With r2SCAN, we obtain for ZnWN2 [P63/mmc] a mass per unit volume of 11.71 g/cm^3, an energy relative to competing phases of 35 meV per atom and a cohesion energy of 5.17 eV atom⁻¹.

With r2SCAN+U, we obtain for Co3ReO6 [P-1] a formation energy per atom of -1.43 eV atom⁻¹.

With r2SCAN+rVV10, we obtain for CsNdMo2O8 [Pccm] a mass per unit volume of 5.01 g/cm^3 and an energy relative to competing phases of -29 meV per atom.

With r2SCAN+rVV10, we obtain for LuAuSe2 [P21/c] a total magnetic moment per atom of 0.00 μ_B/atom.